At the DFT (r2SCAN) level, the HfZrN$_{2}$ (0001) surface (P6$_{3}$/mmc, hexagonal) (half a plane of Zr termination above N) shows an outward displacement of the outermost Zr atoms relative to the slab centre of -0.25 Å. At the hybrid DFT (HSE06) level, the luzonite-type InGa$_{3}$P$_{4}$ (110) surface (P termination above 2 Ga, from the bulk band edges) shows an ionization energy of 5.78 eV.